DFT results

nickel indium gallium nitride Ni$_{9}$In$_{2}$GaN$_{3}$ (space group P$\bar{3}$m1, trigonal) | PBEsol | electronic density of states near the Fermi level (within about 0.4 eV) 0.469 states/eV per atom
HfMoSn2Se8 (space group C2/m) | rev-vdW-DF2 | electronic density of states near the Fermi level (within about 0.4 eV) 0.499 states/eV per atom | near-E$_{F}$ spin polarization 7.54 % | maximum site-projected spin moment 0.427 μ_B
Sb$_{3}$Ga$_{3}$N$_{5}$As (space group P3m1, trigonal), -0.5% (0001) biaxial strain | r²SCAN+D3(BJ) | electronic density of states near the Fermi level (within about 0.4 eV) 0.206 states/eV per atom | strain energy per atom 0.894 meV/atom | avg. in-plane stress (+ = tension) -1.395 GPa
HfZrSe$_{2}$Te$_{2}$ (space group P$\bar{3}$m1, trigonal), -0.5% (0001) biaxial strain | SCAN | electronic density of states near the Fermi level (within about 0.4 eV) 0.191 states/eV per atom
Mg-Ag-Al-In compound Mg$_{8}$Ag$_{6}$AlIn (space group I4/mmm, tetragonal) | PBEsol | electronic density of states near the Fermi level (within about 0.4 eV) 0.296 states/eV per atom
W$_{3}$TiS$_{7}$Te (space group P3m1, trigonal) | rev-vdW-DF2 | electronic density of states near the Fermi level (within about 0.4 eV) 0.178 states/eV per atom
Ba$_{4}$Ir$_{4}$Ga$_{2}$SiGe (space group I4mm, tetragonal) | HISS+SOC | electronic density of states near the Fermi level (within about 0.4 eV) 0.470 states/eV per atom
Rh-Cu-Zn-Ga compound Rh$_{4}$CuZnGa$_{2}$ (space group P4/mmm, tetragonal), P4/mmm site ordering, fraction of unlike pairs = 67% | PBEsol | electronic density of states near the Fermi level (within about 0.4 eV) 0.711 states/eV per atom | total energy with respect to the P4/mmm configuration with 100% unlike-atom pairs 19.44 meV/atom
manganese platinum telluride MnPtTe (space group R3m, rhombohedral), [1$\bar{1}$00] axis strained uniaxially by -1% | SOGGA | electronic density of states near the Fermi level (within about 0.4 eV) 0.304 states/eV per atom | maximum site-projected spin moment 4.091 μ_B
Sc-Ni-Cu compound Sc$_{3}$Ni$_{2}$Cu (space group P$\bar{3}$m1, trigonal) | r²SCAN+rVV10 | electronic density of states near the Fermi level (within about 0.4 eV) 0.657 states/eV per atom
Y-Zn-Ga compound Y$_{3}$ZnGa$_{2}$ (space group I4/mmm, tetragonal), -1.5% (001) biaxial strain | vdW-DF-cx | electronic density of states near the Fermi level (within about 0.4 eV) 0.602 states/eV per atom
scandium bismuth selenide Sc$_{4}$BiSe$_{3}$ (space group P2/c, monoclinic) | HSE06 | electronic density of states near the Fermi level (within about 0.4 eV) 0.444 states/eV per atom
Ti-Cr-Ni compound Ti$_{6}$CrNi$_{5}$ (space group Cmmm, orthorhombic) | PBEsol | electronic density of states near the Fermi level (within about 0.4 eV) 1.210 states/eV per atom
molybdenum vanadium sulfide Mo$_{3}$VS$_{8}$ (space group Pmm2, orthorhombic) | PBEsol | electronic density of states near the Fermi level (within about 0.4 eV) 0.301 states/eV per atom
Zr3Ni4Ge4 (space group Immm) | SOGGA | electronic density of states near the Fermi level (within about 0.4 eV) 0.446 states/eV per atom
Li3MgPd4Zn4 (space group Cm) | r²SCAN+D3(BJ)-ATM+SOC | electronic density of states near the Fermi level (within about 0.4 eV) 0.247 states/eV per atom